vacant O site near the boundary between SiO2 and GaN(1-100), 1.5 Å into the amorphous SiO2 from interface 1, at a site bonded to 2 Si, Fermi level at the VBM of GaN, against O2 molecules | HSE06 (remark: one site in one model; a nearby site is lower; a lower state of another sort isn't counted; not checked against measurements) | formation energy, charge state +1: 4.07 eV
interstitial carbon near the interfaces of SiO2 with the two polar faces of 4H-SiC (model 3), 4.8 Å into the amorphous SiO2 from interface 1, the Si face, (0001), of 4H-SiC against SiO2, bonded to 1 O + 1 Si at charge +2, bonded to 1 O + 2 Si at charge -2, Fermi level at the VBM of 4H-SiC, against graphite | r2SCAN (remark: one site in one model; includes a wider rearrangement of the stack; the defect moves or rebonds away from this site; not checked against measurements) | formation energy, charge state 0: 4.12 eV
interstitial H near the interface of amorphous SiO2 on monolayer MoS2, 0.4 Å into the monolayer MoS2 from interface 1, bonded to 1 O at charge +1, bonded to 1 H at charge -1, Fermi level at the VBM of monolayer MoS2, against H2 molecules | r2SCAN+rVV10 (remark: one site in one model; the defect moves or rebonds away from this site; its depth differs with its charge; not checked against measurements) | formation energy, charge state -1: 2.63 eV
CHN(CH)CH2CH2N adsorbed on Co/Si-terminated CoSi2(110) | r2SCAN+rVV10//rev-vdW-DF2 (remark: the same calculation in rev-vdW-DF2 missed its lab check) | formation energy referenced to gas-phase CH4, NH3 and H2: 4.44 eV
Ir(PF3)4 adsorbed on Ir(111) precovered with 5.0 O per nm², 1.61 nm² cell | optB88-vdW//rev-vdW-DF2 (remark: the same calculation in rev-vdW-DF2 missed its lab check on clean surfaces; a pose with a barely broken bond is lower; an adsorbed state may be short-lived) | energy of formation from Ir(s), HF(g), PH3(g) and H2(g): -8.31 eV | adsorption energy relative to that on the clean surface (positive = destabilized): 1.08 eV
adsorbed cyclic CH(SiH)CHCHCHCH on the Ti5Si3(0001) surface exposing both Si and Ti | RPBE//rev-vdW-DF2 (remark: the same calculation in rev-vdW-DF2 missed its lab check; the program warned about an electronic state; some starts fell apart, so it may be short-lived) | formation energy referenced to gas-phase SiH4, CH4 and H2: 6.22 eV
interstitial O in amorphous In-Zn oxide (In:Zn = 5:1), at a site where it rests at charge 0 as a peroxide ion, with O bonded to In at 2.31 Å, In at 2.36 Å, In at 2.42 Å, and O bonded to Zn at 2.06 Å, In at 2.20 Å, In at 2.39 Å, Fermi level at the conduction band minimum, against ½O2 | HSE06 (remark: a learned potential made the glass; not checked against measurements, and a related check on crystals missed; one site in one model) | formation energy of the defect in the -2 charge state: -0.14 eV
O-site F in amorphous In-Ga mixed oxide ([In]:[Ga] = 3:1), at an O site originally bonded to Ga at 1.82 Å, In at 2.23 Å, In at 2.24 Å, Fermi level at the conduction band minimum, against ½F2 and ½O2 | HSE06 (remark: a learned potential made the glass; not checked against measurements; one site in one model) | formation energy of the defect in the +1 charge state: -1.29 eV
C2H5(ads) on I-precovered Rh(111) with an I areal density of 5.0 × 10^14 cm⁻², 1.01 nm² cell | rev-vdW-DF2 (remark: this method missed its lab check on clean surfaces) | ΔE_f [CH4(g)/H2(g) reference]: 1.52 eV | adsorption energy relative to that on the clean surface (positive = destabilized): 0.57 eV
SiH2CH3 adsorbed on Cl-precovered (9.5 nm⁻²) Si-terminated NiSi2(111), 1.15 nm² cell | rev-vdW-DF2 (remark: this method missed its lab check on clean surfaces; the surface itself rearranges; the layer rearranges into a higher form than its reference, and a lower one may exist) | formation energy referenced to gas-phase CH4, SiH4 and H2: 0.74 eV | adsorption energy relative to that on the clean surface (positive = destabilized): 1.23 eV
Zr(cyclo[CCHCHCHCH])Cl3 adsorbed on Si-terminated ZrSi2(021) (axes c < a < b) | r2SCAN+rVV10//rev-vdW-DF2 (remark: the same calculation in rev-vdW-DF2 missed its lab check) | energy of formation from Zr(s), CH4(g), HCl(g) and H2(g): -0.52 eV
Cl interstitial in amorphous InGaZnO4 (cooling rate 3 K/ps), at a site where it rests at charge -1 as a chloride ion, with Cl bonded to Ga at 2.43 Å, In at 2.60 Å, Zn at 2.71 Å, Fermi level at the conduction band minimum, against ½Cl2 | HISS (remark: a learned potential made the glass; not checked against measurements; one site in one model; includes a lasting rearrangement of the glass) | formation energy of the defect in the -1 charge state: -1.32 eV
interstitial H near the interface of Al2O3 on cation-terminated In0.5Ga0.5As(001), 0.6 Å into the amorphous Al2O3 from interface 1, the upper cation-terminated (001) face of In0.5Ga0.5As against Al2O3, bonded to 1 O at charge +1, bonded to 1 O at charge -1, Fermi level at the VBM of In0.5Ga0.5As, against H2 molecules | HSE06 (remark: one site in one model; the H stays a proton, with its electrons on the stack's own atoms; not converged with the cell's size; not checked against measurements) | formation energy, charge state 0: 1.02 eV
cyclo[C(O)CH2CH2CHCHCH2CH2CH] adsorbed on Pt(111) | optB88-vdW//rev-vdW-DF2 (remark: the same calculation in rev-vdW-DF2 missed its lab check) | formation energy referenced to gas-phase H2O, CH4 and H2: 6.82 eV
O_i near the interfaces of the HfO2/SiO2/Si(110) stack, 0.4 Å into the Si from interface 1, the upper (110) face of Si against SiO2, bonded to 2 Si at charge 0, bonded to 2 Si at charge -2, Fermi level at the VBM of Si, against O2 molecules | r2SCAN (remark: one site in one model; not checked against measurements) | formation energy, charge state 0: -3.83 eV
Al(hfac)(CH3) adsorbed on Al/Cu-terminated θ-CuAl2(101), hfac: hexafluoroacetylacetonate | RPBE//rev-vdW-DF2 (remark: the same calculation in rev-vdW-DF2 missed its lab check) | E_f [Al(s)/CH4(g)/H2O(g)/HF(g)/H2(g) references]: 10.22 eV
intact O2 molecule in the interstitial space of amorphous In–Ga–Zn oxide (In/Ga/Zn = 1/1/2), at a site beside a void where it rests at charge 0 as a triplet O2 molecule, with O bonded to no metal, and O bonded to no metal, Fermi level at the conduction band minimum, against O2 gas | DD-PBE0 (remark: a learned potential made the glass; not checked against measurements, and a related check on crystals missed; without dispersion; one site in one model) | formation energy of the defect in the 0 charge state: 1.14 eV
adsorbed OH on the mixed Ru/Si-terminated (110) surface of CsCl-type RuSi with a precoverage of 14.4 Si atoms per nm², 0.97 nm² cell | r2SCAN+rVV10//rev-vdW-DF2 (remark: the same calculation in rev-vdW-DF2 missed its lab check on clean surfaces; the surface itself rearranges; an adsorbed state may be short-lived) | ΔE_f [H2O(g)/H2(g) reference]: -1.02 eV | adsorption energy relative to that on the clean surface (positive = destabilized): -0.61 eV
O interstitial in 1:3:2 (In:Ga:Zn) amorphous In-Ga-Zn oxide, at a site where it rests at charge 0 as a peroxide ion, with O bonded to Ga at 1.88 Å, Zn at 2.05 Å, and O bonded to Zn at 2.13 Å, In at 2.21 Å, Fermi level at the conduction band minimum, against ½O2 | HSE06 (remark: a learned potential made the glass; not checked against measurements, and a related check on crystals missed; one site in one model; includes a lasting rearrangement of the glass) | formation energy of the defect in the 0 charge state: 0.86 eV | formation energy of the defect in the -2 charge state: -1.31 eV
SiH2CH3 adsorbed on Ni/Si-terminated NiSi(111) precovered with 7.8 Ni per nm², 1.16 nm² cell | RPBE//rev-vdW-DF2 (remark: the same calculation in rev-vdW-DF2 missed its lab check on clean surfaces; a bond is so stretched that an adsorbate may be little more than its pieces; an adsorbed state may be short-lived) | formation energy referenced to gas-phase CH4, SiH4 and H2: -0.75 eV | adsorption energy relative to that on the clean surface (positive = destabilized): -0.60 eV
NH adsorbate on Ni2Al3(10-11), Al-terminated | optB88-vdW//rev-vdW-DF2 (remark: the same calculation in rev-vdW-DF2 missed its lab check) | ΔE_f [NH3(g)/H2(g) reference]: -1.37 eV
CHNH adsorbed on Al-terminated NiAl(100) | rev-vdW-DF2 (remark: this method missed its lab check) | formation energy referenced to gas-phase CH4, NH3 and H2: -0.16 eV
Zr(MeCp)(CH3) adsorbed on Al-terminated D023-ZrAl3(110) | optB88-vdW//rev-vdW-DF2 (remark: the same calculation in rev-vdW-DF2 missed its lab check) | formation energy with Zr(s), CH4(g) and H2(g) as reference states: 4.20 eV
NH2(ads) on F-precovered Mo(321) with an F areal density of 10.8 × 10^14 cm⁻², 1.11 nm² cell | optB88-vdW//rev-vdW-DF2 (remark: the same calculation in rev-vdW-DF2 missed its lab check on clean surfaces) | ΔE_f [NH3(g)/H2(g) reference]: -0.75 eV | adsorption energy relative to that on the clean surface (positive = destabilized): 1.00 eV
TiCp2(NH) adsorbed on N/Ti-terminated TiN(100) | RPBE//rev-vdW-DF2 (remark: the same calculation in rev-vdW-DF2 missed its lab check) | energy of formation from Ti(s), CH4(g), NH3(g) and H2(g): 11.83 eV
Ti on Hf's site near the interface of monoclinic HfO2(001) on amorphous SiO2, 0.8 Å into the monoclinic HfO2 from interface 2, at a site bonded to 7 O, Fermi level at the VBM of monoclinic HfO2, against hcp Ti and hcp Hf | r2SCAN (remark: one site in one model; a lower electronic state wasn't relaxed; not checked against measurements) | formation energy, charge state -2: 10.94 eV
MoO(OH)Cl2 on (110)-oriented tetragonal MoSi2 with a mixed Mo/Si terminating layer | RPBE//rev-vdW-DF2 (remark: the same calculation in rev-vdW-DF2 missed its lab check) | energy of formation from Mo(s), HCl(g), H2O(g) and H2(g): -2.76 eV
W(CH3) adsorbed on the Si-terminated (112) surface of tetragonal WSi2 precovered with Si at 14.5 nm⁻², 1.24 nm² cell | RPBE//rev-vdW-DF2 (remark: the same calculation in rev-vdW-DF2 missed its lab check on clean surfaces; the surface itself rearranges; the search may have missed a lower arrangement of the layer) | formation energy with W(s), CH4(g) and H2(g) as reference states: 1.36 eV | adsorption energy relative to that on the clean surface (positive = destabilized): 0.31 eV
one added water molecule (whole or as two hydroxyls) in amorphous Ga-Zn oxide (Ga:Zn = 2:1), mean over sites beside voids, Fermi level at the conduction band minimum, against water vapour | r2SCAN (remark: a learned potential made the glass; not checked against measurements, and a related check on crystals missed; without dispersion) | defect formation energy in charge state 0, two-hydroxyl configuration: -1.03 eV | formation energy, charge 0, as a whole molecule: -0.82 eV
CH2CH2OH adsorbed on Ru(0001) precovered with 3.1 Me-amd per nm², 1.59 nm² cell, Me-amd: N,N'-dimethylacetamidinate | r2SCAN+rVV10//rev-vdW-DF2 (remark: the same calculation in rev-vdW-DF2 missed its lab check on clean surfaces) | formation energy referenced to gas-phase CH4, H2O and H2: 2.25 eV
atomic Mo on Mo3Si(110), Si termination, precovered by 5.9 Si per nm², 1.35 nm² cell | optB88-vdW//rev-vdW-DF2 (remark: the same calculation in rev-vdW-DF2 missed its lab check on clean surfaces; the surface itself rearranges) | formation energy relative to Mo(s): 0.46 eV | adsorption energy relative to that on the clean surface (positive = destabilized): -0.72 eV
Rh(Me-amd) adsorbed on Si-terminated MnP-type RhSi(011) (axes b < a < c) precovered with 15.2 Si per nm², 1.58 nm² cell, Me-amd: N,N'-dimethylacetamidinate | RPBE//rev-vdW-DF2 (remark: the same calculation in rev-vdW-DF2 missed its lab check on clean surfaces) | energy of formation from Rh(s), CH4(g), NH3(g) and H2(g): 3.44 eV | adsorption energy relative to that on the clean surface (positive = destabilized): -1.36 eV